Ta2Mo2O11 (R-3m)
functional: r2SCAN+rVV10
volumetric mass density: 5.30 g/cm³
energy relative to competing phases: 16 meV atom⁻¹
atomization energy per atom: 6.56 eV/atom

Li2Mn2GaTe5 (P21)
functional: r2SCAN
volumetric mass density: 4.50 g/cm³
energy relative to competing phases: 70 meV atom⁻¹
atomization energy per atom: 3.03 eV/atom
density of states at the Fermi level: 0.28 per eV per atom

K2Ba2GaGe2 (Pmmn)
functional: r2SCAN
volumetric mass density: 3.32 g/cm³
energy relative to competing phases: 22 meV atom⁻¹
atomization energy per atom: 2.80 eV/atom
density of states at the Fermi level: 0.42 per eV per atom

Sb2SiS5 (P21/c)
functional: r2SCAN+rVV10
volumetric mass density: 3.38 g/cm³
energy relative to competing phases: 57 meV atom⁻¹
atomization energy per atom: 3.65 eV/atom

YTi3N5 (Pnna)
functional: r2SCAN
volumetric mass density: 5.21 g/cm³
energy relative to competing phases: 18 meV atom⁻¹
atomization energy per atom: 6.45 eV/atom
density of states at the Fermi level: 0.01 per eV per atom

BaGe2NbN5 (P212121)
functional: r2SCAN+rVV10
ΔH_f: -0.76 eV/atom

Cu2O(SO4) (C2/c)
functional: HSE06
ΔH_f: -1.04 eV/atom
measured: Cu2O(SO4) (C2/m): formation enthalpy = -927.6 kJ/mol (298 K)

InSn3Sb (Imma)
functional: r2SCAN+rVV10
ΔH_f: -0.01 eV/atom

Ti4CrMnInSb (Pmm2)
functional: r2SCAN
shear modulus G: 42 GPa
Young's modulus: 110 GPa

Zr8CoNi5Pd3Pb8 (R3m)
functional: PBEsol
incompressibility: 126 GPa

Li15PdTe8 (F-43m)
functional: r2SCAN
site magnetic moment (max.): 0.45 Bohr magnetons
net magnetization: 0.02 T
magnitude of the spin polarisation P at the Fermi energy: 92 %
magnetic energy difference ΔE = E_other − E_FM (lowest-energy other order): 15 meV per magnetic atom

titanium nitride fluoride (P21/c), spin polarization neglected
functional: r2SCAN
ΔH_f: -2.46 eV/atom

strontium hafnate (Pnma)
functional: r2SCAN
cell volume per atom: 13.7 Å³ per atom

HfMnSb (F-43m)
functional: r2SCAN
volumetric mass density: 9.63 g/cm³
energy relative to competing phases: 244 meV atom⁻¹
atomization energy per atom: 4.22 eV/atom
density of states at the Fermi level: 1.14 per eV per atom

CsMn2SbBr2 (Pnma)
functional: r2SCAN
ΔH_f: -1.01 eV/atom

CuNiFeSnO5 (Pmn21)
functional: r2SCAN+U
cell volume per atom: 11.7 Å³ per atom

gamma-MoC (P-6m2), (20-21) surface
functional: r2SCAN
surface formation energy: 3.42 J m⁻²

RbTiTe2(11-23) slab (R-3m)
functional: r2SCAN
remark: perhaps lowered by a distortion
surface formation energy: 0.17 J m⁻²

SrCr3Si (Pmmn)
functional: r2SCAN
cell volume per atom: 18.8 Å³ per atom

Ni3Ga2Ge (P6/mmm)
functional: r2SCAN
cell volume per atom: 13.8 Å³ per atom

La2PtBiSb (P-6m2)
functional: r2SCAN+D4
ΔH_f: -1.18 eV/atom

Co6Pd3Se8 (R-3m), double counting: fixed, bands: r2scan, kelvin: 600
functional: r2SCAN+DMFT at 600 K with a fixed double counting, paramagnetic
gap in the paramagnetic DMFT spectral function: 0.0 eV
largest PM-state long-lived site magnetic moment along one axis calculated with DMFT: 0.35 Bohr magnetons
largest equal-time local moment ⟨m_z²⟩^(1/2) from dynamical mean-field theory (DMFT): 1.56 Bohr magnetons

PbPtSe(100) slab (P213)
functional: r2SCAN
E_vac − E_F: 4.45 eV

Lu3Fe6Ge2SiC3 (Cmcm)
functional: r2SCAN
theoretical band gap: 0.00 eV

Na2ZnBe2O4 (Cm)
functional: r2SCAN
cell volume per atom: 12.5 Å³ per atom

AuSbO2 (Cmcm)
functional: r2SCAN+rVV10
cell volume per atom: 15.2 Å³ per atom

Ba2GeS4 (Pnma)
functional: r2SCAN
total magnetic moment per atom: 0.00 μB/atom

Tc3Sn (Pmmn)
functional: r2SCAN
ΔH_f: 0.14 eV/atom

Li3MnAl3O7 (Cm)
functional: r2SCAN+U
incompressibility: 156 GPa

Ca6NbO8 (Fm-3m)
functional: r2SCAN
ΔH_f: -3.14 eV/atom

ScNbSe4 (P3)
functional: r2SCAN+rVV10
remark: the magnetic order is undecided
total magnetic moment per atom: 0.15 μB/atom

CoPt2IrTe6 (R3m)
functional: r2SCAN+rVV10
volumetric mass density: 10.06 g/cm³
energy relative to competing phases: 103 meV atom⁻¹
atomization energy per atom: 4.26 eV/atom
density of states at the Fermi level: 0.56 per eV per atom